First-principles data

BAs in F-43m, constant hydrostatic P = −2 GPa, tension ∥ [100], other σ_ij relaxed, σ and ε referenced to the state under P alone / r2SCAN / ΔH at tensile strain ε = 30% 797.4 meV per atom / ΔH at tensile strain ε = 32.5% 903.7 meV per atom / ΔH at tensile strain ε = 35% 1009.8 meV per atom / ΔH at tensile strain ε = 37.5% 1114.3 meV per atom